1. Zr2Si(211) covered by ZrSi2(021): r2SCAN+rVV10 work of separation 3.11 J/m², shortest distance across 2.49 Å, contact potential 0.794 eV
2. PbTe(110) covered by InGaO3(10-12), lattice match 2: r2SCAN+rVV10 work of separation 0.892 J/m², shortest distance across 2.29 Å, interface dipole 1.10 eV